First-principles data

InGaS3(010) surface (Cmc2_1) was studied in HSE06, with the vacuum from r2SCAN+rVV10, where its IP (HSE06, most stable facet) equals 7.33 eV and its EA (HSE06) equals 4.56 eV.